First-principles data

1. FeSnSbO6 in P42nm: r²SCAN+U bulk over shear modulus 2.03, longitudinal sound speed 7.38 km/s, transverse sound speed 4.02 km/s, mean sound speed 4.48 km/s, Debye temperature 593 K, minimum lattice thermal conductivity 1.7 W/(m K)
2. BaCaZnSn in F-43m: r2SCAN meta-GGA bulk over shear modulus 1.51, longitudinal sound speed 3.55 km/s, transverse sound speed 2.11 km/s, mean sound speed 2.33 km/s, Debye temperature 219 K, minimum lattice thermal conductivity 0.43 W/(m K)
3. Fe2VSe4 in #12: r2SCAN meta-GGA bulk over shear modulus 1.61, longitudinal sound speed 3.20 km/s, transverse sound speed 1.86 km/s, mean sound speed 2.07 km/s, Debye temperature 225 K, minimum lattice thermal conductivity 0.51 W/(m K)
4. Ba4AgAu3 in #25: r2SCAN meta-GGA (remark: metallic, and in good metals electrons carry most of the heat) bulk over shear modulus 2.43, longitudinal sound speed 2.50 km/s, transverse sound speed 1.29 km/s, mean sound speed 1.44 km/s, Debye temperature 132 K, minimum lattice thermal conductivity 0.27 W/(m K)
5. Mg2MnTe3 in #9: r²SCAN+rVV10 bulk over shear modulus 3.16, longitudinal sound speed 3.71 km/s, transverse sound speed 1.75 km/s, mean sound speed 1.97 km/s, Debye temperature 183 K, minimum lattice thermal conductivity 0.39 W/(m K)
6. HgWO4 in #15: r2SCAN meta-GGA bulk over shear modulus 2.23, longitudinal sound speed 3.75 km/s, transverse sound speed 1.99 km/s, mean sound speed 2.22 km/s, Debye temperature 276 K, minimum lattice thermal conductivity 0.75 W/(m K)
7. C8H6Br2O4 in #14: r²SCAN+rVV10 bulk over shear modulus 2.12, longitudinal sound speed 3.17 km/s, transverse sound speed 1.71 km/s, mean sound speed 1.90 km/s, Debye temperature 253 K, minimum lattice thermal conductivity 0.73 W/(m K)
8. Fe3Si4 in #12: r2SCAN meta-GGA (remark: metallic, and in good metals electrons carry most of the heat) bulk over shear modulus 1.79, longitudinal sound speed 7.03 km/s, transverse sound speed 3.98 km/s, mean sound speed 4.42 km/s, Debye temperature 558 K, minimum lattice thermal conductivity 1.5 W/(m K)
9. C14H11N5 in #2: r²SCAN+rVV10 bulk over shear modulus 2.51, longitudinal sound speed 3.81 km/s, transverse sound speed 1.94 km/s, mean sound speed 2.17 km/s, Debye temperature 307 K, minimum lattice thermal conductivity 0.96 W/(m K)
10. Mg3RuGa2 in Immm: r2SCAN meta-GGA (remark: metallic, and in good metals electrons carry most of the heat) bulk over shear modulus 1.95, longitudinal sound speed 5.16 km/s, transverse sound speed 2.85 km/s, mean sound speed 3.17 km/s, Debye temperature 362 K, minimum lattice thermal conductivity 0.89 W/(m K)
11. KFeS2 in #15: r2SCAN meta-GGA bulk over shear modulus 1.87, longitudinal sound speed 3.69 km/s, transverse sound speed 2.06 km/s, mean sound speed 2.29 km/s, Debye temperature 234 K, minimum lattice thermal conductivity 0.51 W/(m K)
12. Sr2Mg5In5 in Pmmm: r2SCAN meta-GGA (remark: metallic, and in good metals electrons carry most of the heat) bulk over shear modulus 1.95, longitudinal sound speed 3.80 km/s, transverse sound speed 2.10 km/s, mean sound speed 2.34 km/s, Debye temperature 231 K, minimum lattice thermal conductivity 0.49 W/(m K)